| compound | symmetry | experiment | functional | result |
|---|---|---|---|---|
| lithium metatantalate | Cmmm | LiTaO3 (R3c): smallest direct gap 4.9 eV (298 K) | LDA | theoretical Eg (direct) 2.798 eV |
| KAg2SbCl6 | R-3 | - | r2SCAN0 | theoretical band gap 5.08 eV |
| RbO3Cl | R3m | - | RS-DDH | theoretical Eg (direct) 9.074 eV |
| Ti2MoPt | Fm-3m | - | r²SCAN | bulk modulus B 208 GPa |